First-principles data

B1 NdSb, CB electrons by r2SCAN with spin–orbit coupling (remark: The undoped crystal's own electrons and holes change the coefficient by 10 μV/K or more up to 10²⁰ per cm³ at 300 K, up to 10²¹ at 600 K and up to 10²¹ at 900 K, and the second set's often at heavier doping and lower temperature too. Those values hang on the overlap, and on giving electrons and holes the same relaxation time. r2SCAN can close a real gap. In the DFT code and without spin-orbit coupling, HSE06 gives these bands no gap) => Seebeck coefficient at 900 K and a carrier concentration of 1e+18 cm⁻³ -20 μV/K, Seebeck coefficient at 900 K and a carrier concentration of 1e+19 cm⁻³ -20 μV/K, Seebeck coefficient at 900 K and a carrier concentration of 1e+20 cm⁻³ -22 μV/K, Seebeck coefficient at 900 K and a carrier concentration of 1e+21 cm⁻³ -32 μV/K
SrSi2O5 (Cmce), at 300 K by r²SCAN => phonon frequency at which cumulative κ_lat reaches 50% of the total 89 cm⁻¹, phonon frequency at which cumulative κ_lat reaches 90% of the total 354 cm⁻¹
Sr2MgP2 (Cmc21) by r2SCAN+rVV10 and r2SCAN (remark: signs depend on the cell's orientation) => piezoelectric modulus d15 -0.3 pC/N, piezoelectric modulus d24 -11.5 pC/N, piezoelectric modulus d31 0.5 pC/N, piezoelectric modulus d32 -8.7 pC/N, piezoelectric modulus d33 9.8 pC/N
AgCdInSe3 (Cm) by r2SCAN with spin–orbit coupling (remark: The undoped crystal's own electrons and holes change the coefficient by 10 μV/K or more up to 10¹⁸ per cm³ at 300 K, up to 10¹⁹ at 600 K and up to 10²⁰ at 900 K, and the second set's often at heavier doping and lower temperature too. Those values, of which some even have their sign reversed, hang on the gap, and on giving electrons and holes the same relaxation time. r2SCAN usually makes a gap too narrow. HSE06 gives these bands a gap of 0.71 eV) => σ3/τ (undoped, 300 K) 0.030 ×10¹⁸ per Ω m s, σ3/τ (undoped, 600 K) 0.45 ×10¹⁸ per Ω m s, σ3/τ (undoped, 900 K) 1.3 ×10¹⁸ per Ω m s
Ca3Fe2N4 (Imm2) by r2SCAN and HSE06 => longitudinal e_max 0.57 C m⁻², longitudinal piezoelectric d constant maximised over direction 11.1 pC/N, largest piezoelectric shear constant d 21.8 pC/N, hydrostatic d coefficient magnitude 5.7 pC/N, largest longitudinal piezoelectric voltage constant 91.0 mV m/N, maximum thickness-mode electromechanical coupling coefficient k_t² 2.4 %
Ca2AlF7 (Pnma) by r²SCAN => ν of the strongest IR band 546 cm⁻¹, IR intensity of the most intense mode 535 km/mol, total IR intensity 3070 km/mol, highest polar LO phonon frequency 705 cm⁻¹
8H-ZnS by r²SCAN => NLO coefficient d_powder 6.04 pm/V, largest second-harmonic generation d coefficient for all-parallel polarisations 11.5 pm/V, Miller coefficient 0.070 pm/V
Y2Hf2O5Se2 (I4/mmm), CB electrons by HSE06 with spin–orbit coupling => Seebeck coefficient at 300 K and a carrier concentration of 1e+18 cm⁻³ -458 μV/K, Seebeck coefficient at 300 K and a carrier concentration of 1e+19 cm⁻³ -262 μV/K, Seebeck coefficient at 300 K and a carrier concentration of 1e+20 cm⁻³ -103 μV/K, Seebeck coefficient at 300 K and a carrier concentration of 1e+21 cm⁻³ -32 μV/K
ZrO2 (Pnma), at 600 K by r²SCAN => lattice contribution to the thermal conductivity 6.0 W m⁻¹ K⁻¹, κ_lat without phonon-isotope scattering 6.0 W m⁻¹ K⁻¹, lattice thermal conductivity at a crystallite size of 100 nm 4.6 W m⁻¹ K⁻¹, phonon thermal diffusivity Dph 1.9 mm²/s, heat capacity at constant volume (Cv) 3.23 MJ/(m³ K), heat-capacity-weighted relative anharmonic linewidth (% of phonon frequency) 4.0
Tm2ZnS4 (Pnma) by r²SCAN (remark: without LO-TO splitting) => top zone-centre optical mode 374 cm⁻¹
La2NSeF (C2/m), at 600 K by r²SCAN => third-order force as a percentage of the second-order force for classical thermal displacements 21, Γ_4ph as a percentage of Γ_total for heat-carrying phonons 17, percentage of lattice thermal conductivity from wave-like tunnelling 15
AgInGeS4 (I-4) by r2SCAN+rVV10 => single-axis rms displacement u_rms (Ag, 298 K) 0.169 angstrom, single-axis rms displacement u_rms (In, 298 K) 0.122 angstrom, single-axis rms displacement u_rms (Ge, 298 K) 0.113 angstrom, single-axis rms displacement u_rms (S, 298 K) 0.128 angstrom
ordered MgSe0.5S0.5 (P3m1) by r²SCAN => energy above the convex hull 21 meV atom⁻¹, E_coh 3.78 eV per atom, crystallographic density Dx 2.71 g/cm³
FeSnSbO6 (P42nm) by r2SCAN+U => enthalpy of formation -1.79 eV per atom
half-Heusler VCoSn (F-43m) by r²SCAN => average on-site force constant of V 164 N/m, average on-site force constant of Co 211 N/m, average on-site force constant of Sn 217 N/m
Mg2Pt3O8 (C2/m), at 300 K by r²SCAN => lattice thermal conductivity κL of an individual 100 nm crystallite along the a axis 4.7 W m⁻¹ K⁻¹, b-axis lattice thermal conductivity of a single 100 nm grain 16 W m⁻¹ K⁻¹, lattice thermal conductivity κL of an individual 100 nm crystallite along the c axis 18 W m⁻¹ K⁻¹
AlB2-type HfB2 (P6/mmm) by r2SCAN with spin–orbit coupling (remark: The undoped crystal's own electrons and holes change the coefficient by 10 μV/K or more up to 10²¹ per cm³ at 300 K, up to 10²¹ at 600 K and up to 10²¹ at 900 K, and the second set's often at heavier doping and lower temperature too. Those values, of which some even have their sign reversed, hang on the overlap, and on giving electrons and holes the same relaxation time. r2SCAN can close a real gap. HSE06 gives these bands no gap) => Seebeck coefficient at zero doping and 300 K with 1/τ(E) ∝ DOS(E) -3 μV/K, Seebeck coefficient at zero doping and 600 K with 1/τ(E) ∝ DOS(E) -4 μV/K, Seebeck coefficient at zero doping and 900 K with 1/τ(E) ∝ DOS(E) -6 μV/K
NbPtGa (F-43m), at 300 K by r²SCAN => phonon frequency at which cumulative κ_lat reaches 50% of the total 71 cm⁻¹, phonon frequency at which cumulative κ_lat reaches 90% of the total 147 cm⁻¹
Nb5Mo (Cmmm), Mo 3d level, reference: molybdenum, in space group 229 by r²SCAN => binding energy with respect to EF 226.94 eV, ΔBE -0.96 eV, initial-state shift -0.89 eV, relaxation contribution to the binding energy shift -0.07 eV
La2O2(CO3) (Ama2) by r²SCAN => calculated Eg (nonpolar reference) 3.07 eV
Cu2CdGeSe2S2 (C2) by r²SCAN => elastic stiffness constant C44 38.4 GPa, elastic stiffness constant C55 23.4 GPa, elastic stiffness constant C66 38.8 GPa, elastic stiffness constant C15 -11.7 GPa, elastic stiffness constant C25 -0.8 GPa, elastic stiffness constant C35 7.4 GPa
Zr5Ga3 (P63/mcm) by r²SCAN => Zr phonon band center 143 cm⁻¹, Ga phonon band center 162 cm⁻¹
ScRuGe (P-62m) by r²SCAN => TCR at 300 K 0.36 % per K, ρ(77 K) 13 uOhm cm, 8 nm wire resistivity at 300 K along the best of three axes 30 uOhm cm, current-weighted average electron MFP ⟨ℓ⟩ at 300 K 3.8 nm, τ_Drude (300 K) 7.7 fs, electronic part of the thermal conductivity at 300 K derived from the electrical resistivity via the W–F law 9.5 W m⁻¹ K⁻¹
ScCrN2 (R-3m), at 600 K by r²SCAN => Λ_median of heat-carrying phonons 30 nm, median group velocity of heat-carrying phonons 5.0 km s⁻¹, median phonon lifetime (heat-carrying modes) 5.9 ps
Zr2SnC MAX phase (P63/mmc) by r²SCAN => enthalpy of formation -0.88 eV per atom
PtSe2 (R-3m) by HSE06 with spin–orbit coupling => intrinsic carrier concentration at 600 K 1.1e+17 cm⁻³, intrinsic carrier concentration at 900 K 2.2e+18 cm⁻³
CoUS3 (Pnma) by PBEsol+U => high-frequency dielectric constant ε∞ 16.0, ionic permittivity 12.7, refractive index n 4.00, optical birefringence 0.045, sub-gap reflectivity R 0.360, electronic polarizability αe 17.8 Å³ per formula unit
RbHSeO4 (P1) by r²SCAN => phonon frequency ω of the mode with the highest Raman intensity 829 cm⁻¹, integrated intensity of the strongest Raman line as a percentage of the total 11, Raman efficiency of the strongest peak 45 ×10⁻⁹ per cm per sr, Raman efficiency (total) 410 ×10⁻⁹ per cm per sr, average electronic dielectric constant 2.37
LaPdP (P63/mmc) by r²SCAN => mean atomic volume 21.1 Å³ per atom
Y(CN2)F (P21/m), at 600 K by r²SCAN => median speed of heat-carrying phonons along the highest-κ direction 2.7 km s⁻¹, κ-weighted median phonon lifetime for transport along the most conductive direction 3.4 ps
ZrNiAl-type LaPdSn by r²SCAN => vibrational free energy at 50 K 18 meV atom⁻¹, vibrational free energy at 100 K 12 meV atom⁻¹, vibrational free energy at 200 K -17 meV atom⁻¹, vibrational free energy at 298 K -56 meV atom⁻¹, vibrational free energy at 600 K -223 meV atom⁻¹, vibrational free energy at 1000 K -505 meV atom⁻¹
CH3NH3AsO2·H2O (P21), electrons by r2SCAN with spin–orbit coupling => (S²σ/τ)_max at T = 300 K 8.8 ×10¹⁰ W/(m K² s), (S²σ/τ)_max at T = 600 K 19 ×10¹⁰ W/(m K² s), (S²σ/τ)_max at T = 900 K 27 ×10¹⁰ W/(m K² s)